First-principles data

rock-salt silver(I) bromide, O(Br), substitution level 1/16
functional: r²SCAN+D3(BJ)-ATM
substitution energy: 1.95 eV